{"compound": "initial complex formed between BCl3 and CH3CH2OH in the gas phase before protolytic cleavage to BCl2OCH2CH3 and HCl", "system": "singlet", "method": "ωB97X-D3(BJ)", "entropy at 298 K and 1 bar relative to the separated reactants [J/(mol K)]": -158.7, "total Hirshfeld charge on the first reactant's atoms [e]": -0.38}
{"compound": "reactant adduct in the vapor-phase ligand-exchange step MoHCl3 + BH3 → MoH2Cl2 + BH2Cl", "system": "triplet", "method": "ωB97X-D3(BJ)", "entropy at 298 K and 1 bar relative to the separated reactants [J/(mol K)]": -143.9, "Mo-B distance (additional bond between the two reactants) [Å]": 2.15, "Mo-B Mayer bond order (additional bond between the two reactants)": 0.62, "Mo-H distance (additional bond between the two reactants) [Å]": 2.02, "Mo-H Mayer bond order (additional bond between the two reactants)": 0.23, "H-B distance (additional bond between the two reactants) [Å]": 1.26}
{"compound": "reactant adduct in the vapor-phase ligand-exchange step SiH2ClCH3 + AlH3 → SiH3Cl + AlH2(CH3)", "system": "singlet", "method": "ωB97X-D3(BJ)", "entropy at 298 K and 1 bar relative to the separated reactants [J/(mol K)]": -129.3, "Cl-Al distance (additional bond between the two reactants) [Å]": 2.50, "Cl-Al Mayer bond order (additional bond between the two reactants)": 0.36, "total Hirshfeld charge on the first reactant's atoms [e]": 0.24}
{"compound": "initial complex formed between AlCl2F and HF in the gas phase before protolytic cleavage to AlClF2 and HCl", "system": "singlet", "method": "ωB97X-D3(BJ)", "entropy at 298 K and 1 bar relative to the separated reactants [J/(mol K)]": -125.1, "total Hirshfeld charge on the first reactant's atoms [e]": -0.23}
{"compound": "initial complex formed between Ti(CH3O)Cl3 and CH3OH in the gas phase before protolytic cleavage to Ti(CH3O)2Cl2 and HCl", "system": "singlet", "method": "ωB97X-D3(BJ)", "entropy at 298 K and 1 bar relative to the separated reactants [J/(mol K)]": -161.7, "total Hirshfeld charge on the first reactant's atoms [e]": -0.20}
{"compound": "reactant complex of the gas-phase reaction Mo(cyclo[CH2CHCHCHCHCHCH])(CO)2 + Si(OH)3(Si(OH)3) → Mo(cyclo[CH2CHCHCHCHCHCH])(Si(OH)3)2(CO)2", "system": "singlet; second reactant: a molecular model of an oxygen vacancy, which is an Si-Si bond; surface modeled: silica", "method": "ωB97X-D3(BJ)", "entropy at 298 K and 1 bar relative to the separated reactants [J/(mol K)]": -201.3, "Mo-O distance (additional bond between the two reactants) [Å]": 2.26, "Mo-O Mayer bond order (additional bond between the two reactants)": 0.23, "total Hirshfeld charge on the first reactant's atoms [e]": -0.03}
{"compound": "the product complex of the gas-phase ligand exchange Rh(hfac)(CO)2 + SiH3N(CH3)2 → Rh(N(CH3)2)(CO)2 + SiH3OC(CF3)(CHC(CF3)(O))", "system": "singlet; hfac: hexafluoroacetylacetonate", "method": "ωB97X-D3(BJ)", "entropy at 298 K and 1 bar relative to the separated reactants [J/(mol K)]": -206.7, "Rh-Si distance (additional bond between the two reactants) [Å]": 2.69, "Rh-Si Mayer bond order (additional bond between the two reactants)": 0.23, "Rh-H distance (additional bond between the two reactants) [Å]": 1.68, "Rh-H Mayer bond order (additional bond between the two reactants)": 0.48, "total Hirshfeld charge on the first reactant's atoms [e]": 0.06}
{"compound": "intermediate of the gas-phase silylation Cu(dmap)2 + SiH2Cl2 → Cu(SiHCl2)(dmap) + Hdmap", "system": "doublet, whose only reacting bonds are the old Cu-O and the new H-O; Hdmap: 1-dimethylamino-2-propanol, dmap: 1-dimethylamino-2-propoxide", "method": "ωB97X-D3(BJ)", "entropy at 298 K and 1 bar relative to the separated reactants [J/(mol K)]": -174.6, "Cu-Cl distance (additional bond between the two reactants) [Å]": 2.69, "Cu-Cl Mayer bond order (additional bond between the two reactants)": 0.26, "total Hirshfeld charge on the first reactant's atoms [e]": 0.40, "net spin population on the first reactant's atoms": 1.00}